First-principles data

When CsAgSe (P4/nmm, No. 129) is calculated with SG4, the elastic stiffness coefficient c33 is 22.79 GPa, the elastic stiffness coefficient c44 is 9.71 GPa, the Poisson's ratio (Voigt–Reuss–Hill average) is 0.252, the polycrystalline longitudinal sound velocity is 2.393 km s⁻¹, the polycrystalline shear wave velocity is 1.379 km s⁻¹ and the θD from the mean sound velocity is 147.7 K.